When MoPd4Pt3 in Pmmn is calculated with DFT (r2SCAN), the nearest neighbours (Mo–Pt) is 2.71 Å, the nearest neighbours (Pd–Pt) is 2.71 Å and the nearest neighbours (Pd–Pd) is 2.77 Å.

We ran DFT (r2SCAN) on Cr3AlB4 in Pmmm and found that its nearest neighbours (B–B) is 1.73 Å, its nearest neighbours (Cr–B) is 2.14 Å and its nearest neighbours (Al–B) is 2.23 Å.

We ran DFT (r2SCAN) on Cu2BeGeSe4 in I-42m and found that its nearest neighbours (Be–Se) is 2.27 Å, its nearest neighbours (Cu–Se) is 2.38 Å and its nearest neighbours (Ge–Se) is 2.42 Å.

We ran r2SCAN+rVV10 on HfCl4 in C2/c and found that its nearest neighbours (Hf–Cl) is 2.31 Å.

We ran DFT (r2SCAN) on Cl6Li2Pa in P4_2/mnm and found that its nearest neighbours (Li–Cl) is 2.58 Å and its nearest neighbours (Pa–Cl) is 2.65 Å.

We ran DFT (r2SCAN) on CCo2Nd2Si in Immm and found that its nearest neighbours (Co–C) is 1.78 Å, its nearest neighbours (Co–Si) is 2.32 Å and its nearest neighbours (Nd–C) is 2.60 Å.

When Sr4AuIn in Pnma is calculated with DFT (r2SCAN), the nearest neighbours (Sr–Au) is 3.23 Å and the nearest neighbours (Sr–In) is 3.53 Å.

When NiCuGa4 in I4/mcm is calculated with DFT (r2SCAN), the nearest neighbours (Ni–Cu) is 2.47 Å and the nearest neighbours (Ni–Ga) is 2.50 Å.